Computed values

LAK with a full core hole on r2SCAN geometries predicts that an O atom (neighbours Ga at 1.86 Å (which has 4 O), Ga at 1.87 Å (4 O), Ga at 2.05 Å (5 O), Zn at 2.17 Å (4 O)) in a-InGaZnO4 (melt-quench model no. 7, without defects, 1 eV smearing, energy calibration from the experimental ZnO peak position) (remark: such values missed their lab check; a learned potential made the glass) has a photon energy at which the O K-edge absorption cross section first reaches 0.25 Mb of 533.07 eV, an O K-edge absorption centroid position in the 528–548 eV window of 538.81 eV and an energy of the sole O K-edge XANES peak of 535.4 eV.